First-principles data

r2SCAN+rVV10 predicts that a single Y adatom on clean TiN(100) (remark: the program warned about an electronic state) has an adatom–N bond length (shortest) at the lowest-barrier diffusion transition state of 2.28 Å, a height above the topmost atom of the clean surface at the saddle point of the lowest-barrier hop of 2.09 Å, a Bader charge at the saddle point of the lowest-barrier hop of 0.75 e and a magnitude of the adatom's Hirshfeld magnetic moment (spin only) at the easiest hop's transition state of 0.18 μ_B.